compound, functional, W_sep [J/m²], shortest interatomic distance across the interface [Å], interfacial dipole [eV]
orthorhombic calcium orthostannate (111)/rhombohedral copper aluminum oxide (01-12) junction, r²SCAN+rVV10, 1.22, 1.85, -1.22
hexagonal gallium(II) sulfide (0001)/indium monoselenide (0001) (P-6m2) junction, r²SCAN+rVV10, 0.208, 3.61, -0.0494